- F-43m GaP(110) on Pnma SrTa2O6(001), fit 2: r2SCAN+rVV10 with HSE06 band edges valence band offset E_v(film) − E_v(substrate) 2.99 eV, conduction band offset E_c(film) − E_c(substrate) 0.395 eV
- junction between calcium zirconate and Sr0.5Ca0.5Hf0.25Ti0.75O3 (substrate: CaZrO3(001)): a dielectric-dependent hybrid + SOC (remark: this method failed a lab check: barrier for electrons) conduction band offset E_c(second layer) − E_c(first layer) -1.89 eV